Simulation summary

Task: estimate the HSE06-D3(BJ)//r2SCAN+rVV10 result for the reaction O-Hf(NMe2)3* + H2O → O-Hf(NMe2)2(OH)* + HNMe2 (co-reactant's ligand exchange; following O-H* + Hf(NMe2)4 → O-Hf(NMe2)3* + HNMe2; the grafted Hf is bonded to two O and one OH of the surface) on hydroxylated monoclinic ZrO2(001), with 7.5 bridging OH per nm² (1.07 nm² cell) (remark: not checked against measurements).
Answer: E_ads of the unreacted molecule (negative = bound) -0.85 eV, reaction energy from separated reactants to separated products -0.20 eV, reaction energy at the most stable site found, from separated reactants to separated products -0.88 eV, E(adsorbed products) − E(separated reactants), before desorption -0.97 eV and energy needed to release the adsorbed product into the gas phase 0.77 eV

Task: estimate the r²SCAN result for an interstitial O2 molecule in a-InGaZnO of composition In:Ga:Zn = 1:4:1 (void-adjacent site where it sits as triplet O2 in charge state 0, neither O bonded to a metal, EF at the CBM, relative to O2 gas) (remark: a learned potential made the glass; not checked against measurements, and a related check on crystals missed; without dispersion; one site in one model).
Answer: energy required to form the defect in charge state 0 0.90 eV, energy required to form the defect in charge state -1 0.46 eV and energy required to form the defect in charge state -2 -0.02 eV

Q: What does PBEsol ΔSCF on r2SCAN+rVV10 geometries give for an N atom (bonded to 2 C and Sn, and to Ru of the surface; one of 2 alike) of intact adsorbed Sn(NMe2)4 on (0001) face of ruthenium with 25% of its hcp hollows filled by oxygen in a 2×2 superstructure (coverage 0.99 × 10¹⁴ cm⁻²) (remark: its lab check passed, but had no case like this; at best metastable, as a reacted form is lower; a bond of the surface opens)?
A: The N 1s core-level binding energy (CLBE, Fermi-level reference, aligned to one measured peak) is 397.59 eV.

Task: estimate the HSE06 result for monoclinic (P21/c) Hf0.5Zr0.5O2 with Al on 6.25% of the cation sites and W on 3.12% of the cation sites (stress-free, one quasi-random Zr15Hf14Al2WO64 cell) (remark: not checked against measurements).
Answer: theoretical Eg (counting any defect levels) 4.1 eV

Task: estimate the LC-ωPBE-D3(BJ)/SMD//B3LYP-D4 with no outer waters result for the aqueous conversion of [In(C6H5N3)(H2O)5]³⁺ (octahedral, singlet, ligand bound by 1 ring N, protonated at ring N) to [In(C6H5N3)(H2O)6]³⁺ (pentagonal bipyramidal, singlet, ligand bound by 1 ring N, protonated at ring N) (balanced by liquid water; ligand, in any protonation state: benzotriazole) (remark: not checked against measurements).
Answer: standard-state Gibbs free energy change (25 °C) 25.5 kJ/mol

Task: estimate the LAK on r2SCAN geometries result for an In atom (bonded to 5 O; 2.97 Å from the defect) at interstitial H (charge -1; as H on metal; nearest metals Zn at 1.7 Å, Zn at 1.7 Å, In at 2.7 Å, In at 3.0 Å and Zn at 3.0 Å) in amorphous In-Zn oxide (In:Zn = 1:5) (remark: such values missed their lab check, which had only other elements; a learned potential made the glass; usually not the lowest form at this charge).
Answer: indium-115 quadrupolar coupling C_Q 242 MHz

Task: estimate the a mean-field microkinetic model on r2SCAN+rVV10//rev-vdW-DF2 (worse than guessing on published processes) result for thermal ALD of CoSi with Co(iPr-dad)2 precursor followed by SiH3N(CH3)2 co-reactant on CoSi(100) (Co/Si termination) (doses: 10 Pa for 2 s then 100 Pa for 10 s, with 5 s purges, iPr-dad: 1,4-diisopropyl-1,4-diazabutadiene) (remark: this model missed its lab check; growth from the precursor alone may be false; the model has no sink for the precursor's carbon, so any that stays limits growth; the slab's lower magnetic state isn't used; no growth of CoSi, with solid SiC favoured; that may be false, as this functional puts deposition too far uphill).
Answer: net growth per cycle (GPC) of Co at 300 °C 0.00 atoms/nm², net growth per cycle (GPC) of Si at 300 °C 0.00 atoms/nm², net growth per cycle (GPC) of Co at 400 °C 0.00 atoms/nm² and net growth per cycle (GPC) of Si at 400 °C 0.00 atoms/nm²

Q: What does HSE06 ΔSCF on r2SCAN geometries give for a Ga atom (neighbours O at 1.83, 1.84 and 1.86 Å; H at 1.63 Å; nearest metal Zn at 3.10 Å; 1.63 Å from the defect) at an O vacancy holding one H (charge -1; as H on metal; the missing O was bonded to 1 In, 1 Ga and 1 Zn; nearest metals Zn at 1.6 Å, Ga at 2.1 Å, In at 2.7 Å, In at 3.6 Å and In at 3.7 Å) in InGaZnO4 (amorphous, low density, 5.24 g/cm³) (remark: not checked against measurements; a learned potential made the glass; metals trap two of the electrons, and in HSE06 such forms are almost never as stable as charge +1; includes a lasting rearrangement of the glass; without the cell's charged background, about 0.2 eV higher per unit of positive charge)?
A: The Ga 2p core-level shift (CLS) from the mean Ga binding energy in the pristine film is 0.58 eV.